Simulation summary

[DFT (PBEsol)] Ag₂InAlS₂TeSe in P1, No. 1: conduction-band effective mass = 0.11 m0
[DFT-LDA] C12H12S4 in P21/c, at 4 GPa: conduction-band effective mass = 4.91 m0
[DFT (r2SCAN)] AuRhO2 in P63/mmc: conduction-band effective mass = 0.55 m0
[GLLB-SC] carbon diselenide in P4₂/mnm, No. 136, under an applied pressure of 1 GPa (remark: doubtful): conduction-band effective mass = 1.25 m0
[DFT-LDA] Ba₃SnO₅ in P4̄3m, No. 215: conduction-band effective mass = 0.40 m0
[hybrid DFT (HSE06)] cubic sodium metatantalate (remark: doubtful): conduction-band effective mass = 0.41 m0
[DFT (r2SCAN)] Na₂BiSbO₄ in C2, No. 5: conduction-band effective mass = 0.40 m0
[HSE06+D3] CCl3F3Si in C2/m: conduction-band effective mass = 1.32 m0
[DFT (r2SCAN)] CsCrSO₆ in P312, No. 149: conduction-band effective mass = 2.07 m0
[DFT (PBEsol)] Ca₂PbO₃ in P3̄m1, No. 164 (remark: doubtful): conduction-band effective mass = 1.06 m0
[hybrid DFT (HSE06)] Ge₂PbCl₇F in Cm, No. 8: conduction-band effective mass = 1.05 m0
[r²SCAN+rVV10] O1-nickel(IV) oxide in P3̄m1, No. 164, uniaxial strain ε = -1.6% along [11̄00] (remark: doubtful): conduction-band effective mass = 0.76 m0
[DFT (r2SCAN)] InGa₂Al₃As₆ in P3m1, No. 156: conduction-band effective mass = 0.16 m0
[revTPSS] RbPbIBr₂ in Cmc2₁, No. 36: conduction-band effective mass = 0.49 m0
[DFT (r2SCAN)] Ba₂BiNbO₆ in I4/m, No. 87: conduction-band effective mass = 0.61 m0
[DFT-LDA] AlB₂N₂P in P3m1, No. 156: conduction-band effective mass = 0.39 m0
[DFT (PBEsol)] hafnium titanate in Pm, No. 6 (remark: doubtful): conduction-band effective mass = 2.09 m0
[DFT (r2SCAN)] MgAg₂ZrSe₄ in I4̄, No. 82, (001)-plane biaxial strain: +2.4%: conduction-band effective mass = 0.73 m0
[rev-vdW-DF2] Sn₂BiNbO₆ in R3, No. 146: conduction-band effective mass = 1.21 m0
[rVV10] decane in P1̄, No. 2, under an applied pressure of 1 GPa (remark: doubtful): conduction-band effective mass = 0.82 m0
[LAK] InPbI₃ in Cmcm, No. 63: conduction-band effective mass = 0.41 m0
[HSE06+D3] ScHI₂ in R3m, No. 160, +3% [11̄00]/[0001] shear strain (remark: doubtful): conduction-band effective mass = 0.99 m0
[DFT (r2SCAN)] KTlCdHfS₄ in I222, No. 23: conduction-band effective mass = 0.77 m0
[AK13] SnGeS₂Se₂ in Cm, No. 8, biaxially strained by +2% in the (100) plane, cell otherwise fixed (remark: doubtful): conduction-band effective mass = 0.60 m0